First-principles data

Crystal; Space group; System; Functional; Remark; Effective mass of electrons [m_e]
C4SeS5; Pc, #7; P = 2 GPa; r²SCAN+D3(BJ); -; 0.80
Pb3SnTi2O9; P4/mmm; at 1.5 GPa; DFT-PBEsol; -; 0.68
Al3InP2SbAs; Cm, #8; biaxially strained by -1% in the (100) plane; DFT-r2SCAN; doubtful; 0.36
Ba3RhC3N3; P63/m; +1.6% uniaxial strain along [11-20], other dimensions held; DFT-r2SCAN; -; 0.73
C18H16S2; P21/c; at 3 GPa; HSEsol; -; 2.18
AlNiTlF6; P312, #149; -; DFT-r2SCAN; -; 5.26
C6H16B2Cl4N2; P-1, #2; under biaxial strain of +4.5% in the (001) plane, other dimensions fixed; r²SCAN+D3(BJ)-ATM; -; 1.17
Ca2YSbO6; Fm-3m; -; DFT-r2SCAN; -; 0.38
HgZnMg2SSe3; Pm, #6; P = 1 GPa; optB88-vdW; -; 0.12
MoCa2SrN4; Pmn2_1, #31; -; DFT-PBEsol; -; 0.95
TaYMgPbO6; F-43m, #216; -; MS2; -; 0.82
Sn2MgBr6; C2/m, #12; -; r²SCAN+rVV10; -; 0.50